| Crystal | Case | Method | Remark | Chemical shift of the Zn 2p3/2 binding energy relative to Zn bonded to 2 C in gaseous ZnEt2 [eV] |
|---|---|---|---|---|
| hydroxylated (010) face of beta-Ga$_{2}$O$_{3}$ bearing 5.8 terminal and 5.8 bridging OH groups per square nanometer | Zn atom (bonded to 4 O of the surface) of the adsorbed product of the step O-H* + O-ZnEt* → (O)2Zn* + C2H6 (earlier: ZnEt2 binds at O-H and loses Et as C2H6), coverage 0.73 × 10¹⁴ cm⁻² | PBEsol ΔSCF on r²SCAN+rVV10 geometries | not checked against measurements; the product may have lower forms | -1.47 |